DFT results

When WSTe (space group P6$_3$mc, No. 186) (P3m1 site ordering, fraction of unlike pairs = 40%) is calculated with SCAN (remark: doubtful: it includes the strain energy of another functional's geometry), the energy relative to the P-3m1 order with 10% unlike pairs is -17.07 meV/atom.